GeSe₂ (space group I4̄2d) | MACE-MPA-0+D3(BJ) (machine-learned potential) | formation energy: -0.27 eV/atom; vs expt.: GeSe2 (phase not stated): formation enthalpy -93.2 kJ/mol (single crystal, 298.15 K, mean of two discrepant calorimetric methods, uncertainty 12 kJ/mol, fluorine combustion)
Cd₂TeSSe₄ (space group C2/m), superlattice period 2 + 2 | SevenNet-0 (machine-learned potential) | formation energy: -0.12 eV/atom